Simulation summary

Calculations on a C dangling bond with three Si neighbors and an added F atom near the 4H-SiC(11-20)/SiO2 interface (0.9 Å from interface 2, 4H-SiC side) with TASK (remark: one site in one model; shallow levels aren't counted; a lower structure may be missing; the passivant doesn't stay bonded at the defect; the defect moves or rebonds away from this site; its rebonding leaves an atom further out short of a bond; its depth differs with its charge) yield a stable charge with the Fermi level at the VBM of 4H-SiC of 0.00 e and a stable charge with the Fermi level at the CBM of 4H-SiC of -2 e.